clean (111) face of In$_2$O$_3$ in the bixbyite structure, etch step *InCl2 + HCl(g) → *InCl2-Cl + H (on 1 O) (HCl splitting its H-Cl bond; once the site has reacted with 2 HCl), supercell cross-section 1.78 nm²; r²SCAN+rVV10 (remark: the reference surface relaxed to a lower form); zero-point energy correction to the barrier relative to the adsorbed reactant: 0.00 eV; transition-state ZPVE relative to that of the separated reactants: 0.04 eV; zero-point energy term in the adsorption energy of the pre-reaction complex: 0.04 eV
gaseous AlMe2(NHMe), name: dimethyl(methylamido)aluminium; binary-encounter-Bethe (BEB) theory on G0W0 levels//ωB97X-D3(BJ) (remark: not checked against measurements); total electron impact ionisation cross-section at 70 eV: 15.6 Å²; total electron impact ionisation cross-section at 100 eV: 14.9 Å²; total electron impact ionisation cross-section at 200 eV: 11.6 Å²; total electron impact ionisation cross-section at 500 eV: 6.65 Å²; total electron impact ionisation cross-section at 1000 eV: 3.99 Å²
amorphous oxide of In and Zn in the atomic ratio 5:1, In atom (neighbours O at 2.09, 2.14, 2.19 and 2.30 Å; H at 1.75 Å; nearest metal Zn at 3.22 Å; 1.75 Å from the defect) at an O vacancy holding two H (charge 0; as two H on metals; the missing O was bonded to 3 In; nearest metals In at 2.0 Å, In at 2.3 Å, In at 2.5 Å, Zn at 2.9 Å and In at 3.4 Å); HSE06 on r²SCAN geometries (remark: such values missed their lab check, which had only other elements; a learned potential made the glass); ¹¹⁵In quadrupole coupling C_Q (eQV_zz/h): -316 MHz; EFG asymmetry parameter η: 0.41
homogeneous gas reaction SiCl$_4$ + GeH$_3$ → SiCl$_3$ + GeH$_3$Cl (abstraction route); ωB97X-D3(BJ); molar activation entropy from infinitely separated reactants along the doublet reaction path at 1 bar and 298 K: -113.8 J/(mol K); zero-point vibrational energy contribution to the enthalpy of activation from separated reactants along the doublet path: 2.7 kJ mol⁻¹